Computed values

When GaRh3Mg3 (space group I4mm, tetragonal) is calculated with DFT-r2SCAN, the bulk modulus is 102 GPa. When IrSc2O6 (space group P4_2/mnm, tetragonal) is calculated with DFT-r2SCAN, the bulk modulus is 195 GPa. We ran DFT-r2SCAN on AlLa3C3 (space group Pmma, orthorhombic) and found that its bulk modulus is 64 GPa. We ran DFT-r2SCAN on Pd15NbB8 (space group Cm, monoclinic) and found that its bulk modulus is 184 GPa.